Simulation summary

| Crystal | Symmetry | Case | Method | Remark | Result |
|---|---|---|---|---|---|
| HfZrO4 | Pc | Si on Hf's site next to Ta on Hf's site, polar orthorhombic phase, Hf and Zr in alternate (001) planes, charge 0, spin 1/2, about C1 symmetry | PBEsol on HSE06 geometries | this charge is never the stable one | net spin on all the Hf atoms 0.03 electrons; net spin on all the O atoms 0.25 electrons; net spin on all the Si atoms 0.00 electrons; net spin on all the Ta atoms 0.51 electrons; net spin on all the Zr atoms 0.20 electrons |
| Ir1 O2 | P4$_2$/mnm, #136 | migration of the He interstitial, in the slowest direction, within the (001) plane | r2SCAN+rVV10 + harmonic transition-state theory on rescaled r2SCAN geometries and vibrations | not checked against measurements; rough, as the barrier is comparable to kT | log10 of the diffusivity in m²/s (100 °C) -29.2; log10 of the diffusivity in m²/s (400 °C) -19.2; log10 of the diffusivity in m²/s (800 °C) -14.5; activation energy of diffusion (Arrhenius slope at 400 °C) 1.67 eV; log10 of the diffusion prefactor D0 in m²/s (400 °C) -6.7 |